When Cu3AsSe3 in No. 161 is calculated with SevenNet-l3i5 (machine-learned potential), the elastic stiffness c11 is 29.55 GPa, the elastic stiffness c12 is 14.74 GPa, the elastic stiffness c13 is -4.27 GPa, the elastic stiffness c33 is -3.94 GPa and the elastic stiffness c44 is 12.40 GPa.
Measurements on Fe (Im-3m) find a longitudinal speed of sound of 5957 m/s (293 K, soft iron). Measurements on Fe (α, Im-3m) find a Poisson's ratio of 0.28 (293 K). Measurements on Fe (γ, Fm-3m) find an ordered moment of 0.7 μB (for Fe, neutron diffraction). When Fe in No. 225 is calculated with PBEsol (remark: doubtful), the elastic stiffness c11 is 454.3 GPa, the elastic stiffness c12 is 222.8 GPa, the highest spin magnetic moment among all atomic sites is 0.414 Bohr magnetons, the isotropic Poisson ratio (VRH) is 0.240 and the isotropic aggregate V_P is 7.669 km/s.